formula	case	theory	remark	result
amorphous SiO<sub>2</sub> with 4.1 OH/nm²	MoOCl4 adsorbed on a full inhibitor layer of ethanol (bound by EtOH + OH* → C2H5O* + H2O; 3.4 per nm²), less one molecule per cell,, 1.45 nm² slab cell, gas phase at 10 Pa	transition-state theory on rev-vdW-DF2//r2SCAN+rVV10	not checked against measurements; one patch of a glass that a learned potential made; the slab has a lower form; with estimated vibrations	log10 θ<sub>eq</sub> of the intact molecule at 400 °C, neglecting reactions -7.6
hydroxylated monoclinic ZrO2(-111), with 4.5 bridging OH per nm²	H2 adsorbed on a full inhibitor layer of butanethiol (bound by BuSH + OH* → C4H9S* + H2O; 3.0 per nm²), 1.33 nm² cell, gas at 10 Pa	transition-state theory on r2SCAN+rVV10	this method missed its lab check on layers' densities and losses; the reference surface relaxed to a lower form	log10 θ<sub>eq</sub> of the intact molecule at 250 °C, neglecting reactions -9.2
amorphous Al<sub>2</sub>O<sub>3</sub> with 7.2 OH/nm²	MoCl5 adsorbed on a full inhibitor layer of ethanol (bound by EtOH + OH* → C2H5O* + H2O; 5.4 per nm²), 1.11 nm² slab cell, gas phase at 10 Pa	transition-state theory on rev-vdW-DF2//r2SCAN+rVV10	not checked against measurements; one patch of a glass that a learned potential made; the slab has a lower form; with estimated vibrations	log10 θ<sub>eq</sub> of the intact molecule at 400 °C, neglecting reactions -10.1
bare Cu(111)	tetrakis(dimethylamido)hafnium adsorbed on a full inhibitor layer of 3-hexyne (bound by hexyne → C6H9* + ½ H2; 2.7 per nm²), 1.48 nm² cell, gas at 10 Pa	transition-state theory on rev-vdW-DF2//r2SCAN+rVV10	not checked against measurements; with estimated vibrations	log10 θ<sub>eq</sub> of the intact molecule at 250 °C, neglecting reactions -10.7
amorphous TiO2 with 4.1 OH per nm²	HfCl4 adsorbed on a full inhibitor layer of acetic acid (bound by AcOH + OH* → C2H3O2* + H2O; 4.1 per nm²), less one molecule per cell,, 1.46 nm² cell, gas at 10 Pa	transition-state theory on rev-vdW-DF2//r2SCAN+rVV10	not checked against measurements; one patch of a glass that a learned potential made; with estimated vibrations	log10 θ<sub>eq</sub> of the intact molecule at 250 °C, neglecting reactions -3.5
clean Ru(0001) surface	HfCl4 adsorbed on a full inhibitor layer of butanoic acid (bound by nPrCOOH → C4H7O2* + ½ H2; 6.3 per nm²), 1.57 nm² slab cell, gas phase at 10 Pa	transition-state theory on rev-vdW-DF2//r2SCAN+rVV10	not checked against measurements; with estimated vibrations	log10 θ<sub>eq</sub> of the intact molecule at 250 °C, neglecting reactions -10.6
amorphous Si<sub>3</sub>N<sub>4</sub>, surface groups: 4.3 NH<sub>2</sub>/nm² + 4.3 NH/nm²	MoCl5 adsorbed on a full inhibitor layer of CF3C2H4SH (bound by CF3C2H4SH + NH2* → C3H4SF3* + NH3; 3.4 per nm²), 1.16 nm² slab cell, gas phase at 10 Pa	transition-state theory on optB88-vdW//r2SCAN+rVV10	not checked against measurements; one patch of a glass that a learned potential made; the slab has a lower form; with estimated vibrations	log10 θ<sub>eq</sub> of the intact molecule at 400 °C, neglecting reactions -7.6
clean Mo(110) surface	triisobutylaluminium adsorbed, 1.54 nm² slab cell, gas phase at 10 Pa	transition-state theory on rev-vdW-DF2//r2SCAN+rVV10	this method missed its lab check on desorption	log10 θ<sub>eq</sub> of the intact molecule at 250 °C, neglecting reactions 0.0
wz-CoO(0001) with 5.7 bridging OH nm⁻², as a model of the native oxide on cobalt	MoOF4 adsorbed, 1.40 nm² slab cell, gas phase at 10 Pa	transition-state theory on r2SCAN+rVV10	not checked against measurements; includes a rearrangement of the surface	log10 θ<sub>eq</sub> of the intact molecule at 250 °C, neglecting reactions 0.0
bare Pt(111)	HfCl4 adsorbed on a full inhibitor layer of ethanol (bound by EtOH → C2H5O* + ½ H2; 4.2 per nm²), less one molecule per cell,, 1.67 nm² cell, gas at 10 Pa	transition-state theory on r2SCAN+rVV10	not checked against measurements; with estimated vibrations	log10 θ<sub>eq</sub> of the intact molecule at 250 °C, neglecting reactions 0.0
AlN(0001) with every outermost Al atom capped, 75% by NH<sub>2</sub> and 25% by NH<sub>3</sub>	bis(cyclopentadienyl)dihydridomolybdenum adsorbed, 1.00 nm² slab cell, gas phase at 10 Pa	transition-state theory on r2SCAN+rVV10	not checked against measurements; the polar slab has an unscreened field	log10 θ<sub>eq</sub> of the intact molecule at 250 °C, neglecting reactions -7.1
clean W(110) surface	MoF6 adsorbed on a full inhibitor layer of acetic acid (bound by AcOH → C2H3O2* + ½ H2; 7.4 per nm²), 1.48 nm² slab cell, gas phase at 10 Pa	transition-state theory on r2SCAN+rVV10	not checked against measurements; each molecule is taken to wait as the bound ion; the adsorbed precursor is ionized, so this holds only at about one per cell; with estimated vibrations	log10 θ<sub>eq</sub> of the intact molecule at 400 °C, neglecting reactions -0.1
Si<sub>0.5</sub>Ge<sub>0.5</sub>(100)-(2×1) with the dangling bond of each dimer atom saturated by one H	Ge2H6 adsorbed, 1.22 nm² slab cell, gas phase at 10 Pa	transition-state theory on r2SCAN+rVV10	not checked against measurements; one random arrangement of the alloy	log10 θ<sub>eq</sub> of the intact molecule at 250 °C, neglecting reactions -9.0
TiN (100), bare	MoCl5 adsorbed on a full inhibitor layer of hexafluoroacetylacetone (enol) (bound by Hhfac → C5HO2F6* + ½ H2; 2.8 per nm²), less one molecule per cell,, 1.78 nm² slab cell, gas phase at 10 Pa	transition-state theory on rev-vdW-DF2//r2SCAN+rVV10	not checked against measurements; its electronic state is in doubt; with estimated vibrations	log10 θ<sub>eq</sub> of the intact molecule at 400 °C, neglecting reactions 0.0
clean C54-TiSi<sub>2</sub>(001) surface	MoO2Cl2 adsorbed on a full inhibitor layer of acetylacetone (enol) (bound by Hacac → C5H7O2* + H*; 2.6 per nm²), less one molecule per cell,, 1.57 nm² slab cell, gas phase at 10 Pa	transition-state theory on optB88-vdW//r2SCAN+rVV10	not checked against measurements; the slab has a lower form; with estimated vibrations	log10 θ<sub>eq</sub> of the intact molecule at 400 °C, neglecting reactions 0.0
amorphous InGaZnO<sub>4</sub> with 6.9 OH/nm²	HfCl4 adsorbed on a full inhibitor layer of aniline (bound by aniline + OH* → C6H6N* + H2O; 4.3 per nm²), less one molecule per cell,, 1.16 nm² slab cell, gas phase at 10 Pa	transition-state theory on HSE06-D3(BJ)//r2SCAN+rVV10	not checked against measurements; one patch of a glass that a learned potential made; the slab has a lower form; with estimated vibrations	log10 θ<sub>eq</sub> of the intact molecule at 250 °C, neglecting reactions -1.6
amorphous HfO2 with 6.7 OH per nm²	WCl5 adsorbed, 1.19 nm² cell, gas at 10 Pa	transition-state theory on r2SCAN+rVV10	not checked against measurements; includes a rearrangement of the surface; one patch of a glass that a learned potential made	log10 θ<sub>eq</sub> of the intact molecule at 250 °C, neglecting reactions 0.0
amorphous RuO<sub>2</sub> film on Ru(0001) bearing 3.8 OH/nm² (model of the native oxide on Ru)	HfCl4 adsorbed on a full inhibitor layer of acetic acid (bound by AcOH + OH* → C2H3O2* + H2O; 3.8 per nm²), 1.57 nm² slab cell, gas phase at 10 Pa	transition-state theory on r2SCAN+rVV10	not checked against measurements; one patch of a glass that a learned potential made; with estimated vibrations	log10 θ<sub>eq</sub> of the intact molecule at 250 °C, neglecting reactions 0.0
amorphous Ta<sub>2</sub>O<sub>5</sub> with 4.7 OH/nm²	bis(2,4-dimethylpentadienyl)ruthenium adsorbed, 1.27 nm² slab cell, gas phase at 10 Pa	transition-state theory on optB88-vdW//r2SCAN+rVV10	not checked against measurements; one patch of a glass that a learned potential made; the slab has a lower form	log10 θ<sub>eq</sub> of the intact molecule at 250 °C, neglecting reactions -1.0
Cu2O(100) with 5.6 bridging OH per nm² (a model of copper's native oxide)	tricarbonyl(trimethylenemethane)ruthenium adsorbed on a full inhibitor layer of ethanol (bound by EtOH + OH* → C2H5O* + H2O; 5.6 per nm²), less one molecule per cell,, 1.43 nm² cell, gas at 10 Pa	transition-state theory on HSE06-D3(BJ)//r2SCAN+rVV10	not checked against measurements; with estimated vibrations	log10 θ<sub>eq</sub> of the intact molecule at 250 °C, neglecting reactions -7.9